{"compound": "MgHg2CdS4", "space_group": "I-42m", "method": "r²SCAN+rVV10", "density ρ [g/cm3]": 5.62, "formation energy with respect to competing phases [meV per atom]": 42, "E_coh per atom [eV per atom]": 2.82}
{"compound": "NaCu4O5", "space_group": "I4/m", "system": "no spin", "method": "r²SCAN", "density ρ [g/cm3]": 5.83, "E_coh per atom [eV per atom]": 3.86, "density of states at the Fermi level [per eV per atom]": 0.536}
{"compound": "tetragonal GeVO4", "space_group": "I41md", "method": "r²SCAN+U", "density ρ [g/cm3]": 5.43, "formation energy with respect to competing phases [meV per atom]": -1}
{"compound": "triclinic LuSc22MoSe24S24", "space_group": "P1", "method": "r²SCAN", "density ρ [g/cm3]": 4.15, "formation energy with respect to competing phases [meV per atom]": 78, "E_coh per atom [eV per atom]": 4.85, "density of states at the Fermi level [per eV per atom]": 0.00}
{"compound": "Co2Ga2SnGe", "space_group": "R3m", "method": "PBEsol", "density ρ [g/cm3]": 7.93, "formation energy with respect to competing phases [meV per atom]": 119, "density of states at the Fermi level [per eV per atom]": 0.67}
{"compound": "monoclinic K8Ba8Nb7ReS32", "space_group": "Pm", "system": "no spin", "method": "HSEsol", "density ρ [g/cm3]": 3.47}
{"compound": "orthorhombic Ni23Ge6Te4", "space_group": "Amm2", "method": "r²SCAN+rVV10", "density ρ [g/cm3]": 8.94, "formation energy with respect to competing phases [meV per atom]": 14, "E_coh per atom [eV per atom]": 4.70, "density of states at the Fermi level [per eV per atom]": 0.32}
{"compound": "NaLiSi10O21", "space_group": "P-1", "method": "r²SCAN+rVV10", "density ρ [g/cm3]": 2.49, "formation energy with respect to competing phases [meV per atom]": 51, "E_coh per atom [eV per atom]": 6.29}
{"compound": "cubic Cu3In5As2Se6", "space_group": "I-43m", "method": "r²SCAN+rVV10", "density ρ [g/cm3]": 5.73, "formation energy with respect to competing phases [meV per atom]": 6, "E_coh per atom [eV per atom]": 3.48}
{"compound": "monoclinic MgV2O6", "space_group": "C2/m", "method": "r²SCAN", "density ρ [g/cm3]": 3.17, "formation energy with respect to competing phases [meV per atom]": 19, "E_coh per atom [eV per atom]": 5.78}
{"compound": "ZnCoP2S6", "space_group": "P21", "method": "r²SCAN+rVV10", "density ρ [g/cm3]": 3.24, "formation energy with respect to competing phases [meV per atom]": 39, "E_coh per atom [eV per atom]": 3.67}
{"compound": "orthorhombic YOs2B2", "space_group": "Fddd", "method": "r²SCAN", "density ρ [g/cm3]": 11.20, "formation energy with respect to competing phases [meV per atom]": -44, "E_coh per atom [eV per atom]": 7.09, "density of states at the Fermi level [per eV per atom]": 0.30}
{"compound": "tetragonal Zr2SiO6", "space_group": "I41/a", "method": "r²SCAN", "density ρ [g/cm3]": 5.42, "formation energy with respect to competing phases [meV per atom]": 83, "E_coh per atom [eV per atom]": 7.12}
{"compound": "UCoGa5", "space_group": "P4/mmm", "method": "r²SCAN", "density ρ [g/cm3]": 8.93, "formation energy with respect to competing phases [meV per atom]": -27, "E_coh per atom [eV per atom]": 3.86, "density of states at the Fermi level [per eV per atom]": 0.46, "expt.": "density 8.88 g/cm³ (HoGa5Co type, single crystal, X-ray density, X-ray diffraction)"}
{"compound": "cubic La4C9", "space_group": "I-43d", "method": "r²SCAN", "density ρ [g/cm3]": 5.37, "formation energy with respect to competing phases [meV per atom]": 49, "E_coh per atom [eV per atom]": 6.74}
{"compound": "Ni3In2Sb", "space_group": "P-3m1", "method": "r²SCAN", "density ρ [g/cm3]": 8.53, "E_coh per atom [eV per atom]": 3.74, "density of states at the Fermi level [per eV per atom]": 0.52}
{"compound": "Ag16AuTa15O48", "space_group": "R-3", "method": "r²SCANh", "density ρ [g/cm3]": 9.34, "formation energy with respect to competing phases [meV per atom]": 30}
{"compound": "orthorhombic GeMoO4", "space_group": "P21212", "method": "r²SCAN+U", "density ρ [g/cm3]": 6.24, "formation energy with respect to competing phases [meV per atom]": 84}
{"compound": "tetragonal Sc4ON3", "space_group": "P4/mmm", "method": "r²SCAN", "density ρ [g/cm3]": 4.39, "formation energy with respect to competing phases [meV per atom]": 19, "E_coh per atom [eV per atom]": 6.66, "density of states at the Fermi level [per eV per atom]": 0.16}
{"compound": "monoclinic CaSc2Hf2N5", "space_group": "C2/m", "method": "r²SCAN", "density ρ [g/cm3]": 7.73, "formation energy with respect to competing phases [meV per atom]": 26, "E_coh per atom [eV per atom]": 6.70, "density of states at the Fermi level [per eV per atom]": 0.14}
{"compound": "rhombohedral Ni6V2W2O17", "space_group": "R32", "method": "r²SCAN+U+rVV10", "density ρ [g/cm3]": 5.87, "formation energy with respect to competing phases [meV per atom]": 161}
{"compound": "CuMg30BSe32", "space_group": "Cm", "method": "HSEsol", "density ρ [g/cm3]": 3.42, "formation energy with respect to competing phases [meV per atom]": 53}
{"compound": "La6Zn4O13", "space_group": "Cm", "method": "r²SCAN+U", "density ρ [g/cm3]": 6.62, "formation energy with respect to competing phases [meV per atom]": 102}
{"compound": "In2SnN2", "space_group": "P63/mmc", "method": "r²SCAN", "density ρ [g/cm3]": 7.16, "E_coh per atom [eV per atom]": 3.18, "density of states at the Fermi level [per eV per atom]": 0.112}
{"compound": "KPtCuC4", "space_group": "Cmme", "method": "r²SCAN+rVV10", "density ρ [g/cm3]": 4.90, "E_coh per atom [eV per atom]": 6.02, "density of states at the Fermi level [per eV per atom]": 0.296}
{"compound": "AcO(NO3)", "space_group": "P-62c", "method": "r²SCAN", "density ρ [g/cm3]": 5.98, "formation energy with respect to competing phases [meV per atom]": 8, "E_coh per atom [eV per atom]": 5.08}
{"compound": "trigonal Ti5Sn2B8", "space_group": "P-3m1", "method": "r²SCAN+rVV10", "density ρ [g/cm3]": 5.70, "formation energy with respect to competing phases [meV per atom]": 57, "E_coh per atom [eV per atom]": 6.37, "density of states at the Fermi level [per eV per atom]": 0.20}
{"compound": "orthorhombic CsBa12O12", "space_group": "Fmmm", "method": "r²SCAN+rVV10", "density ρ [g/cm3]": 5.01, "formation energy with respect to competing phases [meV per atom]": 92, "E_coh per atom [eV per atom]": 5.09, "density of states at the Fermi level [per eV per atom]": 0.06}
{"compound": "orthorhombic Nb5Bi2Te2", "space_group": "Pmna", "method": "r²SCAN+rVV10", "density ρ [g/cm3]": 8.63, "E_coh per atom [eV per atom]": 5.09, "density of states at the Fermi level [per eV per atom]": 0.711}
{"compound": "trigonal Hf11N12", "space_group": "P-3m1", "method": "r²SCAN", "density ρ [g/cm3]": 13.10, "formation energy with respect to competing phases [meV per atom]": 88, "E_coh per atom [eV per atom]": 7.36, "density of states at the Fermi level [per eV per atom]": 0.23}
{"compound": "Zr2S", "space_group": "P4/nmm", "method": "r²SCAN+rVV10", "density ρ [g/cm3]": 6.02, "formation energy with respect to competing phases [meV per atom]": 90, "E_coh per atom [eV per atom]": 6.21, "density of states at the Fermi level [per eV per atom]": 0.47}
{"compound": "Ti2BiN", "space_group": "Cmcm", "method": "r²SCAN", "density ρ [g/cm3]": 7.49, "E_coh per atom [eV per atom]": 5.20, "density of states at the Fermi level [per eV per atom]": 0.675}